Calculated properties

CF3CHO adsorbed on the Ir(111) surface / rev-vdW-DF2 / change in zero-point energy upon adsorption 0.04 eV / net Bader charge of the adsorbate -0.60 e / work function change upon adsorption at one adsorbate per 1.03 nm² 0.16 eV / highest harmonic vibrational frequency of the adsorbate 2931 cm⁻¹
Sc(MeCp)3 adsorbed on Al/Sc-terminated Al3Sc(111) / rev-vdW-DF2 / change in zero-point energy upon adsorption 0 eV / net Bader charge of the adsorbate -0.21 e / work function change upon adsorption at one adsorbate per 2.03 nm² -1.13 eV / highest harmonic vibrational frequency of the adsorbate 3157 cm⁻¹
SiCl3N(C(CH3)(NCH3))(CH3) adsorbed on Ru/Si-terminated CsCl-type RuSi(110) / rev-vdW-DF2 (remark: an adsorbed state has a lower form, perhaps behind a barrier; a lower, chelated state may have been missed) / change in zero-point energy upon adsorption 0.02 eV / net Bader charge of the adsorbate 0.03 e / work function change upon adsorption at one adsorbate per 1.7 nm² -0.89 eV / highest harmonic vibrational frequency of the adsorbate 3026 cm⁻¹
CH2CHCHCHCCH adsorbed on Al-terminated theta-CuAl2(001) / rev-vdW-DF2 / change in zero-point energy upon adsorption 0.02 eV / net Bader charge of the adsorbate -3.15 e / work function change upon adsorption at one adsorbate per 1.46 nm² -0.19 eV / highest harmonic vibrational frequency of the adsorbate 3039 cm⁻¹
NiCl2 adsorbed on NiSi(111) exposing both Ni and Si atoms / rev-vdW-DF2 / change in zero-point energy upon adsorption 0.03 eV / net Bader charge of the adsorbate -1.10 e / work function change upon adsorption at one adsorbate per 1.16 nm² 0.22 eV / highest harmonic vibrational frequency of the adsorbate 297 cm⁻¹
MoO2I2 adsorbed on the Mo(321) surface / rev-vdW-DF2 / change in zero-point energy upon adsorption -0.01 eV / net Bader charge of the adsorbate -2.15 e / work function change upon adsorption at one adsorbate per 1.11 nm² -0.04 eV / highest harmonic vibrational frequency of the adsorbate 518 cm⁻¹
SiO adsorbed on Si-terminated Mo3Si(110) / rev-vdW-DF2 / change in zero-point energy upon adsorption 0.05 eV / net Bader charge of the adsorbate -0.83 e / work function change upon adsorption at one adsorbate per 1.35 nm² 0.14 eV / highest harmonic vibrational frequency of the adsorbate 810 cm⁻¹
SiH2Cl2* on Si-terminated TiSi2(021) (C49 phase, cell with a < c < b) / rev-vdW-DF2 (remark: some starts fell apart, so it may be short-lived) / change in zero-point energy upon adsorption 0.02 eV / net Bader charge of the adsorbate -0.04 e / work function change upon adsorption at one adsorbate per 1.36 nm² -0.21 eV / highest harmonic vibrational frequency of the adsorbate 2216 cm⁻¹
Al(N(CH3)2)2F adsorbed on Al-terminated Al3Ti(110) / rev-vdW-DF2 / change in zero-point energy upon adsorption 0.03 eV / net Bader charge of the adsorbate -1.27 e / work function change upon adsorption at one adsorbate per 1.4 nm² -0.73 eV / highest harmonic vibrational frequency of the adsorbate 3031 cm⁻¹
BCl3 adsorbed on Co(0001) / rev-vdW-DF2 / change in zero-point energy upon adsorption -0.02 eV / net Bader charge of the adsorbate -0.63 e / work function change upon adsorption at one adsorbate per 0.85 nm² -0.24 eV / highest harmonic vibrational frequency of the adsorbate 555 cm⁻¹
adsorbed I atom on NiAl(110) with mixed Al–Ni termination / rev-vdW-DF2 / change in zero-point energy upon adsorption 0.01 eV / net Bader charge of the adsorbate -0.39 e / work function change upon adsorption at one adsorbate per 0.94 nm² -0.20 eV / highest harmonic vibrational frequency of the adsorbate 103 cm⁻¹
SiCl4(ads) on the mixed Mo–Si termination of tetragonal MoSi2(110) / rev-vdW-DF2 / change in zero-point energy upon adsorption -0.02 eV / net Bader charge of the adsorbate -0.94 e / work function change upon adsorption at one adsorbate per 1.25 nm² 0.62 eV / highest harmonic vibrational frequency of the adsorbate 513 cm⁻¹
cyclo-CH2CHCHCH2CHCHCHCH adsorbed on Cu(111) / rev-vdW-DF2 / change in zero-point energy upon adsorption -0.02 eV / net Bader charge of the adsorbate -0.25 e / work function change upon adsorption at one adsorbate per 0.9 nm² -1.33 eV / highest harmonic vibrational frequency of the adsorbate 3028 cm⁻¹
Ru(C6H6)(tmm) adsorbed on Ru(0001), tmm: trimethylenemethane / rev-vdW-DF2 / change in zero-point energy upon adsorption -0.07 eV / net Bader charge of the adsorbate -0.01 e / work function change upon adsorption at one adsorbate per 1.59 nm² -1.00 eV / highest harmonic vibrational frequency of the adsorbate 3121 cm⁻¹
F adsorbed atomically on PtSi(011) with Si termination (axes b < a < c) / rev-vdW-DF2 / change in zero-point energy upon adsorption 0.06 eV / net Bader charge of the adsorbate -0.85 e / work function change upon adsorption at one adsorbate per 1.58 nm² 0.12 eV / highest harmonic vibrational frequency of the adsorbate 641 cm⁻¹
WF4 adsorbed on the W(110) surface / rev-vdW-DF2 / change in zero-point energy upon adsorption 0.01 eV / net Bader charge of the adsorbate -1.05 e / work function change upon adsorption at one adsorbate per 1.14 nm² 0.10 eV / highest harmonic vibrational frequency of the adsorbate 632 cm⁻¹
CH3Cl* on Si-terminated t-WSi2(112) / rev-vdW-DF2 / change in zero-point energy upon adsorption 0.02 eV / net Bader charge of the adsorbate 0.03 e / work function change upon adsorption at one adsorbate per 1.24 nm² -0.44 eV / highest harmonic vibrational frequency of the adsorbate 3087 cm⁻¹
EtCpH/Ni(111), EtCpH: 1-ethylcyclopentadiene / rev-vdW-DF2 / change in zero-point energy upon adsorption -0.04 eV / net Bader charge of the adsorbate -0.27 e / work function change upon adsorption at one adsorbate per 0.85 nm² -1.17 eV / highest harmonic vibrational frequency of the adsorbate 3057 cm⁻¹
HCl adspecies on the Si termination of CoSi2(111) / rev-vdW-DF2 / change in zero-point energy upon adsorption 0.02 eV / net Bader charge of the adsorbate -0.08 e / work function change upon adsorption at one adsorbate per 1.12 nm² 0.40 eV / highest harmonic vibrational frequency of the adsorbate 2504 cm⁻¹
adsorbed HI on β-phase Mo2N(001) with a mixed Mo–N termination / rev-vdW-DF2 / change in zero-point energy upon adsorption 0 eV / net Bader charge of the adsorbate -0.17 e / work function change upon adsorption at one adsorbate per 1.08 nm² -0.14 eV / highest harmonic vibrational frequency of the adsorbate 1406 cm⁻¹
HCN adsorbed on IrAl(110) exposing both Al and Ir atoms / rev-vdW-DF2 / change in zero-point energy upon adsorption 0.05 eV / net Bader charge of the adsorbate -1.04 e / work function change upon adsorption at one adsorbate per 1.02 nm² -0.35 eV / highest harmonic vibrational frequency of the adsorbate 3022 cm⁻¹
C2H6 adsorbed on the Rh(111) surface / rev-vdW-DF2 / change in zero-point energy upon adsorption -0.02 eV / net Bader charge of the adsorbate 0.00 e / work function change upon adsorption at one adsorbate per 1.01 nm² -0.35 eV / highest harmonic vibrational frequency of the adsorbate 3015 cm⁻¹
SiF2 adsorbed on Ti5Si3(0001) exposing both Si and Ti atoms / rev-vdW-DF2 (remark: the program warned about an electronic state) / change in zero-point energy upon adsorption 0.04 eV / net Bader charge of the adsorbate -0.96 e / work function change upon adsorption at one adsorbate per 1.44 nm² 0.18 eV / highest harmonic vibrational frequency of the adsorbate 593 cm⁻¹
NiCp2 adsorbed on Si-terminated NiSi2(111) / rev-vdW-DF2 / change in zero-point energy upon adsorption 0.04 eV / net Bader charge of the adsorbate -0.92 e / work function change upon adsorption at one adsorbate per 1.54 nm² -0.46 eV / highest harmonic vibrational frequency of the adsorbate 3158 cm⁻¹
F adatom on Si-terminated TaSi2(10-12) / rev-vdW-DF2 / change in zero-point energy upon adsorption 0.05 eV / net Bader charge of the adsorbate -0.87 e / work function change upon adsorption at one adsorbate per 1.53 nm² 0.24 eV / highest harmonic vibrational frequency of the adsorbate 599 cm⁻¹
adsorbed CH3CCH on the Ni-terminated (100) surface of δ-Ni2Si (axis convention b < a < c) / rev-vdW-DF2 / change in zero-point energy upon adsorption 0.06 eV / net Bader charge of the adsorbate -1.25 e / work function change upon adsorption at one adsorbate per 1.05 nm² -0.46 eV / highest harmonic vibrational frequency of the adsorbate 3006 cm⁻¹
AlH2(CH2CHCH2) adsorbed on RhAl(110) exposing both Al and Rh atoms / rev-vdW-DF2 / change in zero-point energy upon adsorption -0.01 eV / net Bader charge of the adsorbate 0.70 e / work function change upon adsorption at one adsorbate per 1.01 nm² -0.60 eV / highest harmonic vibrational frequency of the adsorbate 3135 cm⁻¹
NH3 adspecies on the Si termination of Mo5Si3(110) / rev-vdW-DF2 / change in zero-point energy upon adsorption 0.11 eV / net Bader charge of the adsorbate 0.07 e / work function change upon adsorption at one adsorbate per 1.01 nm² -0.71 eV / highest harmonic vibrational frequency of the adsorbate 3419 cm⁻¹